| Crystal | Space group | System | Theory | Energy above the non-magnetic state per 5-atom cell [eV] |
|---|---|---|---|---|
| tungsten | Im$\bar{3}$m | freestanding [111]-oriented nanowire, 0.61 nm in diameter,, 5 atoms per unit cell, competing magnetic state with local moments up to 0.12 μ_B summing to 0.27 μ_B | r2SCAN | 0.001 |